Simulation summary

rhombohedral bismuth iron oxide by r2SCAN, at 0 K, by one route -> spontaneous polarization Ps 107.3 μC/cm2 [measured: spontaneous polarisation 100 μC/cm²]